| Formula | Symmetry | Theory | Enthalpy of formation [eV/atom] |
|---|---|---|---|
| AlLi₁₃Si₂Te₄ | #115 | r2SCAN+rVV10 | -0.80 |
| Cd₆Cu₁₂Ge₅PoTe₂₄ | #5 | HSEsol | -0.25 |